formula, symmetry, system, method, result, observed
γ-tellurium(IV) oxide, P212121, +3% shear strain between [010] and [001], N12, calculated band gap 3.1 eV, "unstrained TeO2 (α, P41212): optical gap 3.75 eV"
ordered Cd0.25Zn0.75Se0.75Te0.25, Cm, +1.5% uniaxial strain along [001], Stillinger-Weber (force field), lowest optical phonon at the zone centre (negative if imaginary) 68.94 cm⁻¹, -